MnFe3Co3 in R3m, (11-20) facet, 4.9 Å film / r²SCAN (remark: doubtful) / vacuum work function: 4.1 eV
Rh4Pd, film with its surfaces parallel to the (001) planes, about 14 Å thick ({110} on the underlying cubic axes) / HISS / vacuum work function: 4.7 eV
Pt5NiCu4 in P4/mmm, (110) facet, 3.8 Å film / GGA-PBEsol / vacuum work function: 5.5 eV
VAu in P21/m, (010) facet, 4.1 Å film / PBEsol+D3(BJ)-ATM / vacuum work function: 4.5 eV
Ru3Rh2CoAl6 in Immm, (001) facet, 6.3 Å film / r2SCAN+rVV10 / vacuum work function: 4.8 eV
TiPdSi in Pnma, (010) facet, 7.5 Å film / TASK / vacuum work function: 4.1 eV
Ti2CuH2 in I4/mmm, (100) facet, 4.7 Å film / r2SCAN+rVV10 / vacuum work function: 3.7 eV
PuOF (plutonium(III) oxyfluoride) in P4/nmm, (100) facet, 7.8 Å film / GGA-PBEsol (remark: doubtful) / vacuum work function: 2.5 eV
Ti2InS in R3m, (11-20) surface, 10.0 Å film / r²SCAN / vacuum work function: 3.6 eV
Sc6Sn2O in Fm-3m, (111) facet, 15.3 Å film / GGA-PBEsol / vacuum work function: 3.9 eV
CaLaCuGa, film with its surfaces parallel to the (110) planes, about 10 Å thick / GGA-PBEsol / vacuum work function: 3.0 eV
YSc4Ir5 in P4/mmm, (101) facet, 9.5 Å film / N12 (remark: doubtful) / vacuum work function: 3.1 eV
Hf2MnIn in P4/mmm, (110) surface, 4.4 Å film / r²SCAN / vacuum work function: 4.2 eV
MnFeAl in P4/nmm, (110) facet, 7.9 Å film / r²SCAN (remark: doubtful: the cell isn't fully relaxed) / vacuum work function: 4.5 eV
L10 PtHg, (110) facet, 16.8 Å film / WC / vacuum work function: 4.0 eV
Pd3Au3Cu2 in Immm, (100) surface, 7.8 Å film / GGA-PBEsol / vacuum work function: 5.2 eV
HfCu2Si2 in I4/mmm, (100) facet, 5.5 Å film / DFT-LDA (remark: doubtful) / vacuum work function: 4.6 eV
simple cubic polonium, (311) facet, 5.0 Å film / DFT-LDA (remark: doubtful) / vacuum work function: 5.2 eV
AmOCl (americium(III) oxychloride) in P4/nmm, (100) facet, 9.9 Å film / GGA-PBEsol (remark: doubtful) / vacuum work function: 4.0 eV
La6CSb2 in Fm-3m, (111) facet, 11.5 Å film / r²SCAN / vacuum work function: 2.8 eV
Zn7Al in I4/mmm, (100) facet, 9.7 Å film / GGA-PBEsol / vacuum work function: 4.5 eV
Sr2Pd2In3 in C2/m, (001) surface, 20.9 Å film / rMS-RPBEl / vacuum work function: 3.4 eV
MgHf2Zr in P4mm, (110) surface, 10.9 Å film / r²SCAN / vacuum work function: 3.8 eV
Rh3Zn2Al in Cmmm, (010) facet, 12.6 Å film / r²SCAN / vacuum work function: 4.8 eV